DFT results

| compound | space group | case | method | remark | surface energy [J/m²] |
|---|---|---|---|---|---|
| hexagonal Au3Cu | P6_3/mmc | (10-11) surface plane, t_film = 10.1 Å | WC | - | 1.54 |
| LaCoN3 | P-1 | (100) surface, 12.1 Å film | SevenNet-0 (machine-learned potential) | - | 0.41 |
| orthorhombic MoCr | Cmmm | (010) surface plane, t_film = 12.8 Å | DFT-LDA | doubtful: it includes the strain energy of another functional's geometry | 3.16 |
| kotulskite (PdTe) | - | (10-10) surface plane, t_film = 14.4 Å | r2SCAN meta-GGA | - | 0.46 |
| tetragonal MnCoNi2 | I4/mmm | (100) surface plane, t_film = 5.2 Å | r2SCAN meta-GGA | doubtful: it includes the strain energy of another functional's geometry | 2.13 |
| Ti4CoBi2 | I4/mcm | (101) surface, 6.5 Å film | GGA-PBEsol | - | 1.71 |
| orthorhombic ordered Ta0.5Nb0.5Mo | Cmm2 | (010) surface plane, t_film = 6.9 Å | GGA-PBEsol | - | 2.88 |
| tetragonal VCoPtPd | I-4m2 | (100) surface plane, t_film = 7.5 Å | SevenNet-l3i5 (machine-learned potential) | - | 1.91 |
| rhombohedral KIrSe2 | R-3m | (11-20) surface plane, t_film = 7.7 Å | GGA-PBEsol | - | 0.82 |
| tetragonal BSi2P | I-42d | (110) surface plane, t_film = 12.3 Å | r2SCAN meta-GGA | - | 1.90 |
| orthorhombic Zr2Co2Al | Immm | (010) surface plane, t_film = 15.6 Å | EAM (force field) | - | 1.55 |
| tetragonal HfSe | I4_1md | (100) surface plane, t_film = 5.3 Å | r2SCAN+rVV10 | - | 1.71 |
| monoclinic Au2Ag3Zn6 | C2/m | (100) surface plane, t_film = 12.5 Å | GAM | doubtful: it includes the strain energy of another functional's geometry | 0.55 |
| tetragonal LaCu2SnSb | P4/nmm | (110) surface plane, t_film = 8.8 Å | DFT-LDA | doubtful: it includes the strain energy of another functional's geometry | 1.05 |
| trigonal SrAg2S2 | P-3m1 | (0001) surface plane, t_film = 13.8 Å | PET-MAD-S 1.6 (machine-learned potential) | - | 0.38 |
| orthorhombic Pt5Ni | Cmmm | (010) surface plane, t_film = 11.6 Å | HSE06 hybrid DFT | doubtful: it includes the strain energy of another functional's geometry | 1.72 |